HSE06 run on monoclinic ordered GeSe0.25Te0.5S0.25 (space group Cm) (remark: doubtful: it includes the strain energy of another functional's geometry) finished: mixing energy relative to Ge4SeTe3 and Ge4SeS3 in the Pm structure = -12.73 meV atom⁻¹
rVV10 run on monoclinic ordered GeSe0.25Te0.25S0.5 (space group Pm) finished: mixing energy relative to Ge4SeTe3 and Ge4SeS3 in the Pm structure = 23.36 meV atom⁻¹